Simulation summary

gas-phase silylation Ru(CH3)Cp(CO)2 + SiH4 → Ru(SiH3)Cp(CO)2 + CH4 by ωB97X-D3(BJ) => r_Ru–Si (new bond in product 1) 2.36 Å, first-product Mayer bond order for the newly created Ru–Si bond 0.90, partial atomic charge (Hirshfeld) on Ru in product 1 0.25 e, H-C bond length in the second product (bond formed by the reaction) 1.10 Å, Mayer bond order of the second product's new hydrogen–carbon bond 1.00
gas-phase silylation Ru(C2H5)Cp(CO)2 + SiH4 → Ru(C2H5)(SiH3)(CO)2 + CpH by ωB97X-V => r_Ru–Si (new bond in product 1) 2.32 Å, first-product Mayer bond order for the newly created Ru–Si bond 1.02, partial atomic charge (Hirshfeld) on Ru in product 1 0.24 e
the gas-phase silylation RuF5 + Si2H6 → Ru(SiH3)F4 + SiH3F by ωB97X-D3(BJ) (remark: spin-contaminated; a species has a lower, rearranged form; a species is a high-lying doublet, not what would really form) => r_Ru–Si (new bond in product 1) 2.41 Å, first-product Mayer bond order for the newly created Ru–Si bond 0.87, partial atomic charge (Hirshfeld) on Ru in product 1 0.74 e